Q: What does r2SCAN+rVV10 give for tetragonal (P42/nmc) ZrO2 with Y on 6.25% of the cation sites and V on 6.25% of the cation sites (stress-free, one quasi-random Zr28Y2V2O64 cell)?
A: The mean Z* of Y is 4.06 e, the mean Z* of Zr is 5.46 e, the mean Z* of V is 4.84 e and the mean Z* of O is -2.67 e.

Q: What does r2SCAN+rVV10 give for P42/nmc tetragonal HfO<sub>2</sub> containing 6.25% yttrium and 6.25% phosphorus on the metal sites (fully relaxed, single Hf<sub>28</sub>Y<sub>2</sub>P<sub>2</sub>O<sub>64</sub> SQS) (remark: the tetragonal cell is distorted, and is tetragonal only on average)?
A: The mean Z* of Y is 3.96 e, the mean Z* of Hf is 5.21 e, the mean Z* of P is 4.04 e and the mean Z* of O is -2.53 e.